| crystal | symmetry | case | functional | remark | K0 [GPa] |
|---|---|---|---|---|---|
| orthorhombic gallium orthoniobate | Pnc2, orthorhombic | - | PET-OMAD-S (machine-learned potential) | - | 180 |
| orthorhombic Na2Li4PSb | Pmm2, orthorhombic | - | PBEsol+D4 | doubtful: it relaxed to a cell whose proportions differ from the given one's by over 8% | 18 |
| orthorhombic HfVB4 | Pmmm, orthorhombic | (1+1) SL | DFT-PBEsol | - | 271 |
| TaNb2Te6H3 | Cm | - | HSE06+D3(BJ) | - | 63 |
| orthorhombic YCu2Ag2Zn2 | Imm2, orthorhombic | - | PET-OMat-S (machine-learned potential) | - | 92 |
| trigonal Ta2Nb3VC6 | P3m1, trigonal | - | DFT-PBEsol | - | 326 |
| VSCl | C2/m | - | r2SCAN+D3(BJ) | doubtful | 36 |
| Pt2Ag5 | C2/m | - | EAM (force field) | - | 130 |